Computed values

We ran DFT (PBEsol) on a neutral magnesium vacancy (12-fold site) in CaMg2 (space group P63/mmc) (36-site supercell, μ_Mg at the Mg-rich limit) (remark: doubtful) and found that its formation energy is 0.93 eV. Experiment gives K3Sb (hexagonal, Na3As type, P63/mmc) a band gap of 1.1 eV (n-type). We ran HSE06@PBE on a hexagonal K3Sb(0001) slab (10.7 Å thick layer) and found that its computed smallest direct gap is 1.068 eV. We ran DFT (PBEsol) on the (010) surface of Ta2WMo2 (space group Fmmm) (4.6 Å film) and found that its work function is 4.67 eV. When a neutral Ga vacancy (next to 1 As and 3 P) in Ga3P2As (space group Imm2) (30-atom cell, from the pure elements) is calculated with DFT (PBEsol), the formation energy is 4.00 eV.